## Cs2NbClI5 (I4mm), neutral Cl vacancy, 36-atom cell, from the pure elements
HSE06 results
remark: doubtful: it includes the strain energy of another functional's geometry
E_form: 2.47 eV

## In7AlAs3Sb5 (P3m1)
HSE06 results
theoretical E_gap (HOMO-LUMO): 0.000 eV

## CsAgCl3 (I4/mmm)
v2-sregTM results
remark: doubtful
near-Fermi-level density of states (DOS, window half-width ≈ 0.4 eV): 0.234 states/eV per atom

## (0 0 1)-oriented Ge3Si3Ta2Ti surface (C2), t_film = 6.7 Å
LDA results
electron work function: 4.57 eV